DFT results

| crystal | system | theory | remark | transition-state energy relative to that on the clean surface, both referenced to the gas phase [eV] |
|---|---|---|---|---|
| HCOOH* → COOH* + H* on Mo(110) already carrying 10.7 × 10¹⁴ O adatoms/cm² | surface cell area 1.12 nm² | RPBE//rev-vdW-DF2 | the layer has a lower arrangement that the search missed; the barrier may be far too high, as the path may not begin at the reactant's lowest pose; counts from the reactant's rearranged layer; the top may be too high, as its layer is in a higher form than the reactant's | 1.03 |
| reaction Ru(cymene)(chd)* + O* → Ru(cyclo[C(CH(CH2)(CH3))CHCHC(CH3)CHCH])(chd)* + OH* on Ru(10-15) precovered with 5.9 O per nm² | 1.69 nm² cell, chd: 1,3-cyclohexadiene, cymene: p-cymene | rev-vdW-DF2 | this method missed its lab check on clean surfaces' barriers; the layer rearranges into a higher form than its reference, and a lower one may exist; the search may have missed a lower arrangement of the layer; the clean surface's cell may differ in width | 2.93 |